Computed values

We ran r2SCAN on r2SCAN+rVV10 geometries on a Hf atom (in C4H12HfO4; bonded to 4 O, and to F of the surface) of reacted Hf(OMe)4 (turned into C4H12FHfO4 (with F from the slab, on Si)) on β-Si3N4(0001) with 6.0 F and 6.0 NH per nm² (coverage 0.67 per nm²) (remark: other products may be lower) and found that its ground-state QTAIM charge of Hf is 2.59 e, its net Bader charge of the core-ionized hafnium atom, core-hole charge included is 2.75 e and its Bader electron gain ΔN of the adsorbate in response to core ionization (overestimates the transferred charge) is 0.17.